First-principles data

LDA + Kubo-Greenwood on PBEsol geometries gives randomly distributed Cu_Ta substitutional defects in Ta in Im-3m, cubic (6.0 defects per 100 lattice sites, static lattice, directionally averaged) a ρ_res of 26.7 μΩ-cm and a specific residual resistivity of the defects ρ0/c of 4.5 μΩ cm per % of sites.
DFT-PBEsol predicts that a 2-atom Mg cluster on clean beta-phase Mo2N(001) (most stable isomer lying flat on the surface) has a shortest Mg-Mg distance in the cluster of 3.09 Å, a d_min to surface N of 2.10 Å, a net Bader charge of the cluster of 1.86 e, a net spin magnetization of the cluster by Hirshfeld partitioning of 0.0 μB and an adhesion energy from a single-point free-cluster reference at the supported geometry (positive if bound) of 3.80 eV.
LAK ΔSCF on r²SCAN geometries gives a Zn atom (neighbours O at 1.90, 1.93, 1.98 and 2.43 Å; nearest metal Zn at 2.82 Å; 3.81 Å from the defect) at an O vacancy (charge +2; the missing O was bonded to 2 Ga and 1 Zn; nearest metals Ga at 1.4 Å, Zn at 2.2 Å, Ga at 2.5 Å, Zn at 2.7 Å and Zn at 2.8 Å) in amorphous 2:1:3 indium-gallium-zinc oxide (remark: not checked against measurements; a learned potential made the glass; includes a lasting rearrangement of the glass; without the cell's charged background, about 0.2 eV higher per unit of positive charge) a zinc 2p core-level binding energy minus its mean value in the film without defects of 0.52 eV.
PBEsol on r²SCAN geometries gives vacancy-mediated zinc diffusion in Mo3Si in Pm-3n, cubic (substitutional on the Mo site, paired with V_Mo) (remark: not checked against measurements; an upper bound; activation energies built on it missed their lab check) a 3D migration barrier of 2.51 eV and an E_saddle,max (solute hops) − E_min (solute–vacancy pair) of 1.10 eV.
harmonic transition-state theory on RPBE//rev-vdW-DF2 gives the reaction Co(CH3C(O)CC(CH3)O)(acac)2* → Co(acac)2* + CH3C(O)CC(CH3)O* on Co/Si-terminated CoSi2(110) (acac: acetylacetonate) (remark: the surface itself rearranges; the barrier may be too low, as DFT didn't follow the whole path; the saddle is mainly another motion than the bond's breaking) a log10 of the reverse rate coefficient in s⁻¹ per surface site at 300 °C, for unit coverages of the reacting species of 5.9.
DFT-r2SCAN predicts that a hydrogen interstitial defect (H_i) in zinc-blende BAs (charge -1, C3v symmetry, local vibrational mode: the 2nd highest of 4, a bend or wag of H across its bond to B, 2-fold degenerate) has a kinetic energy distribution (KED) fraction for the H atom in the defect of 0.98.
optB88-vdW//rev-vdW-DF2 predicts that the reaction AlH2(iPr-amd)* → AlH(iPr-amd)* + H* on Co(0001) (iPr-amd: N,N'-diisopropylacetamidinate) (remark: this method puts whole depositions too far uphill) has an energy change of the surface reaction, each species adsorbed on its own of 0.08 eV.
HISS gives a Ge DB backed by three Ge atoms near the Ge(001)/Al2O3 interface (0.7 Å into the Ge from interface 1, the upper (001) face of Ge against Al2O3, total charge 0, reaction: Ge-H + H2O → Ge-OH + H2) (remark: one path at one site in one model; an end point may not be fully relaxed; more than one step, with one saddle converged; not checked against measurements) a saddle-point energy measured from the neutral passivated site and a gas-phase H2O molecule at infinite separation of 1.79 eV.
RPBE//rev-vdW-DF2 gives the surface reaction SiH2Br2* → SiH2Br* + Br* over ZrSi2(021), Si-terminated, axes c < a < b (remark: the saddle is mainly another motion than the bond's breaking) an ETS relative to the gas-phase reactant of 0.55 eV.
binary-encounter-Bethe (BEB) theory on G0W0 levels//ωB97X-D3(BJ) gives gaseous Ru(OMe)3 (name: trimethoxoruthenium) (remark: not checked against measurements) a total EI cross section (10 eV) of 0.503 Å², a total EI cross section (12 eV) of 1.50 Å², a total EI cross section (15 eV) of 3.57 Å², a total EI cross section (20 eV) of 8.00 Å², a total EI cross section (30 eV) of 14.4 Å² and a total EI cross section (50 eV) of 19.9 Å².
HISS predicts that an interface-adjacent O interstitial in the HfO2/GaN(0001) heterostructure (0.5 Å into the GaN from interface 1, the Ga face, (0001), of GaN against HfO2, bonded to 4 Ga at charge +1, bonded to 1 Ga + 1 Hf + 1 N at charge 0, Fermi level at the VBM of GaN, against O2 molecules) (remark: one site in one model; includes a wider rearrangement of the stack; the defect moves or rebonds away from this site; its depth differs with its charge; not checked against measurements) has a formation energy of the +1 charge state of -1.29 eV.
DFT-HSE06 gives interstitial O near the amorphous Al2O3/β-Ga2O3(-201) interface (0.7 Å into the β-Ga2O3 from interface 1, bonded to 3 Ga at charge +1, bonded to 3 Ga at charge -2) (remark: one site in one model; the defect moves or rebonds away from this site; this method missed its lab check) a vertical level above valence band of β-Ga2O3 (charge +1 to 0) of 3.12 eV, an energy gained by relaxing the defect in charge state 0 from the geometry of charge state +1 of 1.78 eV and an offset ΔQ of the potential energy minima in the configuration coordinate diagram, +1/0 of 3.0 amu^½ Å.
harmonic transition-state theory on rev-vdW-DF2 predicts that the reaction AlH2(dmap)* → AlH(dmap)* + H* on Al/Cu-terminated θ-CuAl2(101) (dmap: 1-dimethylamino-2-propoxide) (remark: this method missed its lab check on barriers; a bond is so stretched that an adsorbate may be little more than its pieces; the path may not begin at the reactant's pose) has a log10 of the forward rate constant in s⁻¹ at 200 °C of 9.5, a log10 of the forward rate constant in s⁻¹ at 300 °C of 10.0 and a log10 of the forward rate constant in s⁻¹ at 400 °C of 10.4.
HSE06 on r²SCAN geometries gives a Ga atom (bonded to 4 O; 2.28 Å from the defect) at an O vacancy holding one H (charge -1; as H on metal; the missing O was bonded to 2 In and 1 Ga; nearest metals In at 1.6 Å, Ga at 2.4 Å, In at 2.4 Å, Ga at 2.8 Å and Zn at 3.1 Å) in amorphous 2:3:1 indium-gallium-zinc oxide (remark: such values missed their lab check; a learned potential made the glass; metals trap two of the electrons, and in HSE06 such forms are almost never as stable as charge +1; the sign means little, as η is near 1) a C_Q(⁷¹Ga) of -11.5 MHz.
PBEsol ΔSCF on r²SCAN+rVV10 geometries gives a surface O atom (bonded to 3 In, and to Hf of the adsorbate; 0.4 Å below the adsorbate-free surface's top heavy atom) beside intact adsorbed Hf(NMe2)4 on clean (111) facet of bixbyite-structured In2O3 (surface concentration Γ = 0.56 nm⁻²) (remark: its lab check passed, but had no case like this) an O 1s binding energy (referenced to the vacuum level of the adsorbate-free surface, calibrated to one measured line) of 535.26 eV and an O 1s BE shift from the substrate signal of 0.16 eV.
RPBE on r²SCAN geometries predicts that Cd migration by the vacancy mechanism in OsAl in Pm-3m (on Os's site, paired with a vacancy of Os) (remark: not checked against measurements; an upper bound; activation energies built on it missed their lab check) has a 3D migration barrier of 2.89 eV and an E_saddle,max (solute hops) − E_min (solute–vacancy pair) of 1.66 eV.
B3LYP-D4/C-PCM predicts that the aqueous cleavage of the Si-C bond of Si(OH)3-CH3 (a cluster model of a low-k organosilicate) by water (no further explicit waters, etchant at 1 mol/L, direct path with no adduct) (remark: this method missed its lab check) has a free energy rise between the two structures that determine the ωB97M-V barrier (25 °C) of 227.7 kJ mol⁻¹.
DFT-r2SCAN predicts that an O atom (bonded to 1 In and 2 Ga; to 2 In and 2 Ga without the defect; 2.91 Å from the defect) at an O vacancy (charge 0; the missing O was bonded to 2 In and 2 Ga; nearest metals In at 1.8 Å, Ga at 1.8 Å, In at 2.1 Å, Ga at 2.3 Å and Ga at 3.7 Å) in amorphous oxide of In and Ga in the atomic ratio 2:1 (remark: such values missed their lab check; a learned potential made the glass) has a ¹⁷O quadrupole coupling C_Q (eQV_zz/h) of -3.63 MHz and an EFG tensor asymmetry of 0.73.
HSE06 band edges on the r²SCAN+rVV10 line-up gives a shorted metal-ferroelectric-metal structure of Pca2_1 Hf0.5Zr0.5O2(001) with O-terminated RuO2(100) as top and bottom electrodes (8 cation planes thick, ordered alloy, rutile RuO2 strained to fit the film, abrupt single-domain model, polarization counted from cubic fluorite, with 1/2 O removed and 1/2 N added for each outermost cation at its top interface, polarized toward the top interface) (remark: this method missed its lab check; an electrode reconstructed; the film became distorted at an interface) an n-type Schottky barrier with polarisation pointing away from the interface of 4.24 eV, a Φn (P pointing toward the interface) of 2.35 eV, a Φp (P pointing away from the interface) of 1.53 eV and a hole Schottky barrier height with polarization pointing toward the interface of 3.41 eV.
DFT-HSE06 predicts that Ir on Ga's site in zinc-blende GaAs in F-43m (charge 0, spin 1, about Cs symmetry, nucleus: As with 1 Ir at 2.41 Å and 3 Ga at 2.46 to 2.47 Å, 2.41 Å from the atom with the most spin) (remark: the ground state is unsure; the isotropic part lacks core polarization; in a test radical the isotropic part was over 25% off the all-electron value) has a ⁷⁵As isotropic hyperfine coupling constant a_iso of 110 MHz and a ⁷⁵As dipolar hyperfine coupling A_dip (A∥ = A_iso + 2A_dip) of 18.1 MHz.
optB86b-vdW on r²SCAN geometries gives vacancy-mediated cadmium diffusion in NbC in Fm-3m, cubic (substitutional on the C site, paired with V_C) (remark: not checked against measurements; activation energies built on it missed their lab check) a 3D migration barrier of 2.98 eV and an E_saddle,max (solute hops) − E_min (solute–vacancy pair) of 2.80 eV.
r²SCAN-D4/SMD//B3LYP-D4 gives Si–O bond cleavage in Si(OSiH3)(OH)2-OH (a cluster model of SiO2) by H2PO4⁻ in aqueous solution (1 M etchant, 3 more waters treated explicitly, associative channel) (remark: this method missed its lab check) a G_rel of the reactant complex (RC) at 25 °C, with the infinitely separated reactants set to zero of -0.9 kJ mol⁻¹, a Gibbs free energy of the first transition state (Si-O bond formation) relative to the separated reactants at 25 °C of 38.2 kJ mol⁻¹, a ΔG(INT1, adduct) at 25 °C relative to separated reactants of 27.0 kJ mol⁻¹, a G(TS2) − G(separated reactants) for H transfer at 25 °C of 37.6 kJ mol⁻¹, a ΔG of the second intermediate vs. separated reactants (adduct, 25 °C) of 38.1 kJ mol⁻¹ and a relative Gibbs energy of TS3 (Si-O scission, 25 °C, separated reactants = 0) of 44.6 kJ mol⁻¹.
r²SCAN-D4//rev-vdW-DF2 predicts that solid Pb(C4H10NS)2 (C4H10NS has SMILES CN(C)CC[S-]) (molecular crystal, space group P212121, 4 formula units per primitive cell) (remark: the same calculation in rev-vdW-DF2 missed its lab check on differences between like compounds) has a sublimation energy at 0 K without ZPE of 119.5 kJ mol⁻¹, a latent heat of sublimation at 298 K of 115.9 kJ mol⁻¹ and a D4 London dispersion contribution to the sublimation energy (no vibrations) of 65.8 kJ mol⁻¹.
r²SCAN+rVV10 predicts that the etch step (*O)(*Si)(*SiF)SiF + F2(g) → (*O)(*SiF)SiF2 + *SiF (F2 breaking the Si-Si back bond; O inserted in one of its back bonds) on silicon (100) surface in the 2×1 reconstruction with one fluorine atom at each end of every dimer (1.18 nm² surface cell) has a Δμ⊥ per cell (outward positive, post-step minus pre-step surface, any gas product gone) of 0.02 e Å.